When antisite Te on the Se sublattice (TeSe) in monoclinic In2Te2Se (Cc, no. 9) is calculated with DFT-HSE06, the (+/0) charge transition level above the VBM is 0.05 eV and the (+/0) charge transition level below the CBM is 1.64 eV.
When the random-alloy phase of Au1−xPtx (x = 0.746) (Fm-3m, no. 225) is calculated with DFT-r2SCAN, the formation energy is 0.05 eV/atom.